Crystal & Symmetry & Case & Method & ¹⁷O Fermi contact term [MHz] & Uniaxial hyperfine constant b of the oxygen-17 nucleus (A∥ = a + 2b) [MHz] & Local spin population from Voronoi analysis [electrons] \\
\hline
monoclinic HfO$_{2}$ & P2$_{1}$/c & Vac$_{O}$-Vac$_{Hf}$ pair, charge -3, spin 1/2, on the O site with 3 Hf at a mean 2.08 Å, about C1 symmetry, nucleus: O with 4 Hf at 2.10 to 2.27 Å, 2.1 Å from the atom with the most spin & DD-PBE0 on HSE06 geometries & -6.62 & -1.77 & 0.013 \\